Si2N2O (Cmc21), B on Si's site next to a vacancy of N, in its lowest form at each charge | HSE06 hybrid DFT (remark: the pair may not be bound; it may have changed its form; not checked against measurements) | ΔE_form (-2% biaxial strain, (001) plane, q = -2, EF at VBM): -311 meV